Simulation summary

At the r2SCAN level, the tetragonal Sc$_3$GeN (100) surface (space group P4/mbm, tetragonal) shows a workfunction of 2.81 eV.
At the r2SCAN level, the (110) surface of BaAl4 (space group I4/mmm) shows a workfunction of 3.46 eV.
According to r2SCAN, the orthorhombic MgPd$_2$In$_3$ (100) surface (space group Cmcm, orthorhombic) has a workfunction of 3.88 eV.
According to PBEsol, the (110) surface of Zr5RuSb2 (space group I4/mcm) has a workfunction of 3.96 eV.
According to r2SCAN+rVV10, the orthorhombic Ca$_2$Au$_2$Bi (151) surface (space group Cmmm, orthorhombic) has a workfunction of 3.26 eV.
At the r2SCAN level, the orthorhombic SrPdCd$_4$ (101) surface (space group Pmma, orthorhombic) shows a workfunction of 3.26 eV.
At the r2SCAN level, the (201) surface of ZrPd6Zn (space group P4/mmm) shows a workfunction of 4.55 eV.
At the r2SCAN level, the cubic Ti$_2$NbPd (110) surface (space group Fm-3m, cubic) shows a workfunction of 4.25 eV.
According to r2SCAN, the monoclinic Mg$_6$Ag$_3$Cd (010) surface (space group P2$_1$/m, monoclinic) has a workfunction of 4.02 eV.
According to r2SCAN, the L12 Mg$_3$In (221) surface (space group Pm-3m, cubic) has a workfunction of 3.78 eV.
At the r2SCAN level, the monoclinic Ho$_2$C$_2$Se (101) surface (space group C2/c, monoclinic) shows a workfunction of 2.86 eV.
At the r2SCAN level, the (100) surface of Zr10In3Sb3 (space group Fmm2) shows a workfunction of 3.56 eV.
According to PBEsol, the orthorhombic LuRuB$_2$ (100) surface (space group Pnma, orthorhombic) has a workfunction of 2.99 eV.
At the r2SCAN level, the fcc Ni (331) surface shows a workfunction of 4.48 eV. In experiments on Ni (Fm-3m), the work function is 5.22 eV.
According to r2SCAN, the (201) surface of NbW4 (space group C2/m) has a workfunction of 4.05 eV.
At the r2SCAN level, the monoclinic Sc$_6$SeS$_5$ (10-1) surface (space group C2/m, monoclinic) shows a workfunction of 2.72 eV.
At the r2SCAN level, the monoclinic V$_5$C$_2$ (010) surface (space group C2/m, monoclinic) shows a workfunction of 3.56 eV.
At the r2SCAN level, the orthorhombic Y$_3$Sn$_4$ (114) surface (space group Cmcm, orthorhombic) shows a workfunction of 3.82 eV.
According to r2SCAN, the monoclinic Ti$_6$In$_2$O (001) surface (space group C2/m, monoclinic) has a workfunction of 4.35 eV.
At the r2SCAN level, the tetragonal TiGeSb (112) surface (space group P4/nmm, tetragonal) shows a workfunction of 4.53 eV.
At the r2SCAN level, the orthorhombic ZrMoMn (001) surface (space group Cmcm, orthorhombic) shows a workfunction of 3.22 eV.
According to r2SCAN, the tetragonal Zr$_7$Pd$_3$ (110) surface (space group P4/mmm, tetragonal) has a workfunction of 3.78 eV.
According to r2SCAN+rVV10, the full-Heusler ScAu$_2$Al (211) surface has a workfunction of 4.05 eV.
At the r2SCAN+rVV10 level, the orthorhombic Sc$_4$PS$_2$ (023) surface (space group Cmcm, orthorhombic) shows a workfunction of 3.43 eV.
At the r2SCAN level, the (111) surface of Sc2Ni2Sn (space group P4/mbm) (no spin) shows a workfunction of 3.79 eV.
At the r2SCAN level, the orthorhombic Na$_3$Au$_2$Bi$_3$ (110) surface (space group Cmcm, orthorhombic) shows a workfunction of 3.63 eV.
At the r2SCAN level, the orthorhombic ScTa$_3$C$_4$ (201) surface (space group Cmmm, orthorhombic) shows a workfunction of 3.47 eV.
At the r2SCAN level, the hexagonal KPd$_3$Hg$_2$ (10-10) surface (space group P6/mmm, hexagonal) shows a workfunction of 2.55 eV.
According to r2SCAN, the C40 TaSi$_2$ (10-11) surface (space group P6$_2$22, hexagonal) has a workfunction of 4.66 eV. In the lab, TaSi2 (P6222) shows a work function of 4.71 eV (298 K).
At the r2SCAN+rVV10 level, the hexagonal La$_4$Pt$_3$Te (0001) surface (space group P6$_3$/mmc, hexagonal) shows a workfunction of 4.76 eV.
According to PBEsol, the orthorhombic CuSi (001) surface (space group Immm, orthorhombic) has a workfunction of 4.15 eV.
According to r2SCAN+rVV10, the hexagonal HfP (11-20) surface (space group P-6m2, hexagonal) has a workfunction of 4.10 eV.